Computed values

When Cr2Ti6N8Te (No. 65) is calculated with DFT-r2SCAN, the formation energy is -1.43 eV per atom.

We ran DFT-r2SCAN on CaTh2Ge2 (P4/mbm) and found that its formation energy is -0.73 eV per atom.

We ran DFT-PBEsol on Ti6GaC5Sb (No. 156) and found that its formation energy is -0.80 eV per atom.

When SrGeO3 (I41/a) is calculated with DFT-r2SCAN, the formation energy is -2.45 eV per atom.

When LiAu (No. 225) is calculated with DFT-r2SCAN, the formation energy is -0.27 eV per atom.

When ScCoRhIn (F-43m) is calculated with DFT-r2SCAN, the formation energy is -0.55 eV per atom.

We ran DFT-r2SCAN on Cu3ZnGa2Si5AsP12 (No. 82) and found that its formation energy is -0.30 eV per atom.

When HoPd2Ge (No. 62) is calculated with DFT-r2SCAN, the formation energy is -0.95 eV per atom.

We ran DFT-r2SCAN on ScPd2Zn (No. 139) and found that its formation energy is -0.81 eV per atom.

When Zr12Co15Al32 (No. 123) is calculated with DFT-r2SCAN, the formation energy is -0.56 eV per atom.

When HfNb2AlC2 (No. 194) is calculated with DFT-r2SCAN, the formation energy is -0.76 eV per atom.

When AgIrO3 (No. 2) is calculated with DFT-r2SCAN, the formation energy is -0.58 eV per atom.